{"formula": "ZnEt2 adsorbed on bare Pt(111)", "case": "coverage 0.94 per nm², reacted: split into ZnC2H5 (on Pt) and C2H5 (on Pt), 1 Zn-C bond opened", "xc": "vdW-DF2", "minimum C-Pt distance between adsorbate C and surface Pt [angstrom]": 2.13}